When the (100) surface of CaAg3In (space group I4mm) (4.1 Å film) is calculated with GGA-PBEsol, the work function is 3.56 eV.